First-principles data

N2H4 adsorbed on Ir(211) precovered with 1.6 acac per nm², 1.82 nm² cell, acac: acetylacetonate
functional: r2SCAN+rVV10//rev-vdW-DF2
remark: the same calculation in rev-vdW-DF2 missed its lab check on clean surfaces; the layer rearranges into a higher form than its reference, and a lower one may exist; the layer has a lower arrangement that the search missed; the search may have missed a lower arrangement of the layer
adsorption energy (negative if bound): -2.30 eV